DFT results

Calculations on the $\mathrm{Ba_{Hf}}$-$\mathrm{Cu_{i}}$ associate in m-HfO$_2$ (charge 0, spin 1/2, about C1 symmetry) with DD-PBE0 on HSE06 geometries yield a total barium spin population of 0.00 electrons, a total copper spin population of 0.62 electrons, a total hafnium spin population of -0.01 electrons and a total oxygen spin population of 0.39 electrons.